We ran r2SCAN meta-GGA on RbMnI3 [I4/mcm] and found that its largest site-resolved magnetic moment is 4.51 μ_B, its J_s is 0.00 T and its ferromagnetic stabilization energy relative to the lowest competing magnetic order is -43.2 meV per magnetic atom. When La5Ni2Te2 [Cmcm] is calculated with DFT (PBE), the V/N is 28.8 Å3/atom. When TlBiTe2 [P-3m1] is calculated with r2SCAN+rVV10, the V/N is 34.9 Å3/atom. We ran r2SCAN meta-GGA on GdRu6SnC2 [Fm-3m] and found that its G is 138 GPa and its Young modulus is 349 GPa. When MgMn2Ga4 [P4/mbm] is calculated with r2SCAN meta-GGA, the E_f is -0.08 eV atom⁻¹. We ran HSE06 hybrid DFT on Ba2ScNbO6 [P-3m1] and found that its computed minimum direct band gap is 4.15 eV. When La2Ni3As4 [C222] is calculated with r2SCAN meta-GGA, the V/N is 18.7 Å3/atom. When B1 YP is calculated with r2SCAN+rVV10, the E_f is -1.89 eV atom⁻¹. When it is measured, the formation enthalpy is -73.7 kcal/mol, or -1.6 eV/atom (NaCl type). When YMnRuO6 [P-31c] is calculated with r2SCAN meta-GGA, the V/N is 11.8 Å3/atom. When Lu7Ir2S2 [Imm2] is calculated with DFT (PBE), the E_f is -1.08 eV atom⁻¹. When KMnVO4 [P321] is calculated with DFT (PBEsol), the computed minimum direct band gap is 1.59 eV. We ran r2SCAN+rVV10 on CoPt3Sn2Se12 [P2] and found that its net magnetization is 0.00 Bohr magnetons per atom.